Calculated properties

formula	system	theory	remark	result
clean ruthenium (0001) surface	reaction [C4H9S]* + AlCl3 → Cl* + [C4H9S]AlCl2* at a full inhibitor layer of butanethiol (bound by BuSH → C4H9S* + ½ H2; 5.7 per nm²), less one molecule per cell,, lateral cell area: 1.57 nm²	rev-vdW-DF2//r²SCAN+rVV10	not checked against measurements; the separated products may be too high	overall energy change of reaction from isolated reactants to isolated products 0.75 eV
Zn–F bond scission of ZnF* to Zn* + F* over Mo(110)	-	rev-vdW-DF2	this method puts whole depositions too far uphill	reaction energy with each species adsorbed separately -0.32 eV